Calculated properties

Q: What does r2SCAN+U give for Co1 H1 Li1 O5 S1 in P21/c?
A: The elastic constant C46 is 3.1 GPa.

Q: What does r2SCAN+rVV10 give for C5H14AsF3O2P2 in P-1?
A: The elastic constant C11 is 21.4 GPa, the elastic constant C12 is 12.0 GPa, the elastic constant C13 is 9.1 GPa, the elastic constant C22 is 28.8 GPa, the elastic constant C23 is 14.4 GPa and the elastic constant C33 is 27.3 GPa.